First-principles data

[DFT (r2SCAN)] Hf2CoAu [P21/m], (010) surface, 4.2 Å film: density of states within about 0.2 eV of the Fermi level = 0.872 states/eV per atom